Computed values

ωB97X-D3(BJ) gives the reactant complex of the gas-phase reaction Ru(C2H5)Cp(CO)2 + Si(O)(OSiH3)3 → Ru(C2H4)Cp(CO)2 + Si(OH)(OSiH3)3 (doublet; second reactant: a molecular model of a non-bridging oxygen, which is an Si-O radical; surface modeled: silica) a relative entropy at 298 K and 1 bar (vs. separated reactants) of -223.8 J/(mol K), a r(Ru–O) for the extra bond linking the two reactants of 2.43 Å, a bond order (Mayer) of the additional Ru···O bonding interaction between the reactants of 0.39, a net charge of the first reactant fragment from Hirshfeld population analysis of 0.56 e and a sum of atomic spin populations over the first reactant of 0.78.
PBEsol gives ScCuSi (P-62m, no. 189) (r2SCAN structure) a Fermi velocity averaged over the Fermi surface of 4.08 ×10⁵ m/s.
HSE06 on r2SCAN geometries gives the growth-type intrinsic stacking fault (I1) on (0001) in BeO (P63mc, no. 186) (remark: not checked against measurements) a planar fault energy of 42.4 mJ/m².
transition-state theory on HSE06-D3(BJ)//r2SCAN+rVV10 predicts that the reaction N-H* + Hf(MeCp)2Me(OMe) → N-Hf(MeCp)2Me* + MeOH (Hf(MeCp)2Me(OMe) = methoxo(methyl)bis(methylcyclopentadienyl)hafnium) at a full inhibitor layer of acetylacetone (enol) (bound by Hacac + NH2* → C5H7O2* + NH3; 3.4 per nm²) on a-Si3N4 with 4.3 NH2/nm² and 4.3 NH/nm² (1.16 nm² cell, gas at 10 Pa) (remark: not checked against measurements; from a constrained structure, not a true saddle; its edge-sharing tetrahedra may be unusually reactive; one patch of a glass that a learned potential made; the slab has a lower form; with estimated vibrations) has a base-10 logarithm of the unimolecular rate constant from the adsorbed state in s⁻¹ at 250 °C of -73.7.